| Formula | Space group | Case | Functional | Remark | Result |
|---|---|---|---|---|---|
| RbCuScF6 | P312 | on the lattice of RbCuAlF6 | rSCAN | doubtful: the average over energy may be far from the value at the Fermi level itself, and can even change the other way | near-Fermi-level density of states (DOS, window half-width ≈ 0.2 eV) 0.616 states/eV per atom |
| SnSeTe | P21/m | - | r²SCAN+D3(BJ) | - | near-Fermi-level density of states (DOS, window half-width ≈ 0.2 eV) 0.143 states/eV per atom |
| Pd2AgSn | P4/mmm | - | SCAN+rVV10 | - | near-Fermi-level density of states (DOS, window half-width ≈ 0.2 eV) 0.582 states/eV per atom |
| Ti2Ir2Co2ZnGa | P-4m2 | - | OFR2 | - | near-Fermi-level density of states (DOS, window half-width ≈ 0.2 eV) 0.358 states/eV per atom; spin polarization near EF 82.23 %; max. atomic spin moment ms 0.761 μB |
| MoTi2C | Cmcm | - | r²SCAN | - | near-Fermi-level density of states (DOS, window half-width ≈ 0.2 eV) 0.632 states/eV per atom |
| UFe2Ge2 | I4/mmm | - | BEEF-vdW | - | near-Fermi-level density of states (DOS, window half-width ≈ 0.2 eV) 0.972 states/eV per atom; spin polarization near EF 38.24 %; max. atomic spin moment ms 2.160 μB |
| AgPbSBr | P4/nmm | - | r²SCAN | - | near-Fermi-level density of states (DOS, window half-width ≈ 0.2 eV) 0.141 states/eV per atom |
| LiZrPdIn | P4/nmm | on the lattice of LiZrNiIn | LAK | - | near-Fermi-level density of states (DOS, window half-width ≈ 0.2 eV) 0.465 states/eV per atom |
| PbGe3 | P-4m2 | -1% biaxial strain in the (110) plane | HSE06 | - | near-Fermi-level density of states (DOS, window half-width ≈ 0.2 eV) 0.035 states/eV per atom |
| TaMoNiAl | F-43m | - | vdW-DF-C09 | - | near-Fermi-level density of states (DOS, window half-width ≈ 0.2 eV) 0.480 states/eV per atom; average Fermi velocity 2.388 10⁵ m/s; G_VRH 77.48 GPa; aggregate Young's modulus Y (VRH) 207.0 GPa; elastic stiffness coefficient c11 301.6 GPa; elastic stiffness coefficient c12 164.1 GPa |
| AuCuIn2O2Se2 | P-4m2 | - | WC | - | near-Fermi-level density of states (DOS, window half-width ≈ 0.2 eV) 0.284 states/eV per atom |
| ordered W0.5Mo0.5PAs | Cm | - | r²SCAN | - | near-Fermi-level density of states (DOS, window half-width ≈ 0.2 eV) 0.162 states/eV per atom |
| Pt5Zn3 | Cmmm | +2% uniaxial strain along [001], other dimensions held | PBEsol | - | near-Fermi-level density of states (DOS, window half-width ≈ 0.2 eV) 0.538 states/eV per atom; E_strain 4.711 meV atom⁻¹; uniaxial stress (tension positive) 5.467 GPa |
| InBiS2 | R-3m | - | HSE06 | - | near-Fermi-level density of states (DOS, window half-width ≈ 0.2 eV) 0.118 states/eV per atom |
| MgMn2Rh3 | P4/mmm | - | vdW-DF2 | - | near-Fermi-level density of states (DOS, window half-width ≈ 0.2 eV) 0.928 states/eV per atom; spin polarization near EF 66.21 %; max. atomic spin moment ms 3.491 μB |
| LaZnAl | P63mc | - | rMS-RPBEl | - | near-Fermi-level density of states (DOS, window half-width ≈ 0.2 eV) 0.212 states/eV per atom |